- AuCs₅O₂Te (P4/mmm), +0.75% [001] uniaxial strain: PBEsol calculated smallest direct gap 1.217 eV
- C₅₂H₆₂Si₂ (P1̄), pressurized to 3 GPa: M05-2X calculated smallest direct gap 2.347 eV
- KF₂H (R3̄m): HSE06@PBE calculated smallest direct gap 8.844 eV
- CuAlTe2 (I-42d), -3% biaxial strain in the (001) plane: HSE06 calculated smallest direct gap 2.263 eV, hole mass (harmonic mean over directions) 0.292 m_e, energy relative to the unstrained cell 11.25 meV/atom, mean in-plane stress, positive in tension -2.261 GPa [observed: unstrained CuAlTe2 (chalcopyrite, I-42d): band gap 2.06 eV (300 K)]
- SrSiVBiO₈ (P3): r2SCAN calculated smallest direct gap 2.023 eV
- ZrMnO4 (P21/c), at 3 GPa: HSE06 calculated smallest direct gap 2.439 eV, largest spin moment on one atom 2.926 μB
- weberite-type NbLa₃O₇ (Pnma), -2.4% (100) biaxial strain: evGW0@r2SCAN calculated smallest direct gap 4.916 eV
- Ta₂Pb₂BaO₈ (R3m): HSE06 calculated smallest direct gap 5.108 eV